Computed values

Ta5VN6 [#8]
functional: DFT (PBEsol)
remark: doubtful
density of states within about 0.4 eV of the Fermi energy: 0.164 states/eV per atom

BaZrIr6Si4 [P6/mmm]
functional: DFT (PBEsol)
density of states within about 0.4 eV of the Fermi energy: 0.370 states/eV per atom

Sn3C2Ge [#8]
functional: vdW-DF-cx
density of states within about 0.4 eV of the Fermi energy: 0.150 states/eV per atom

HfW2TiO8 [#35]
functional: DFT-LDA
density of states within about 0.4 eV of the Fermi energy: 0.455 states/eV per atom

W2SeTe3 [#6], uniaxial strain ∥ [010]: +3%, transverse dimensions constant
functional: r2SCAN+rVV10
density of states within about 0.4 eV of the Fermi energy: 0.233 states/eV per atom

Pt4GeSi [#174]
functional: DFT (PBEsol)
density of states within about 0.4 eV of the Fermi energy: 0.200 states/eV per atom

ZnGe2O3 [#129]
functional: rev-vdW-DF2
density of states within about 0.4 eV of the Fermi energy: 0.108 states/eV per atom

FeYAsS [#129], ferromagnetic order
functional: WC
density of states within about 0.4 eV of the Fermi energy: 0.621 states/eV per atom
spin polarisation near the Fermi level: -53.20 %
maximum spin magnetic moment on a single atom: 1.781 μ_B

Ti6AlInC2 [#51]
functional: DFT-LDA
density of states within about 0.4 eV of the Fermi energy: 0.680 states/eV per atom

SiSe2 (silicon(IV) selenide) [#205]
functional: r2SCAN+D3(BJ)
density of states within about 0.4 eV of the Fermi energy: 0.330 states/eV per atom
energy difference ΔE with respect to the Ibam phase: 477.6 meV/atom

Sn6SiC5 [Cm]
functional: optB86b-vdW
density of states within about 0.4 eV of the Fermi energy: 0.257 states/eV per atom

Sn3Si3C4Ge2 [#156]
functional: r2SCAN+rVV10
density of states within about 0.4 eV of the Fermi energy: 0.134 states/eV per atom